First-principles data

W2MnRu3 (P4/mmm) / WC (remark: not the ground state; doubtful) / magnetic moment 0.09 μB per atom
ordered Sn0.5Ge0.5O2 (Cmmm), under biaxial strain of +1.2% in the (100) plane / mBEEF / electron band mass 0.20 m_0
HfPdAu (I4mm) / HSE06 (remark: without LO-TO splitting) / ω_max(Γ) 170 cm-1
NpCuPO (P4/nmm), uniaxially strained by +0.8% along [001] / HSE06 / magnetic moment 0.75 μB per atom